Crystal	Space group	Theory	Incompressibility [GPa]
iron orthotantalate	Cmcm	PET-OMat-S (machine-learned potential)	83
Pb4CdTe5	I4/m	PET-OMAD-S (machine-learned potential)	42
ordered In0.5Al0.5N	R-3m	r²SCAN	224
Sr2AgO4	I4/mmm	SevenNet-l3i5 (machine-learned potential)	100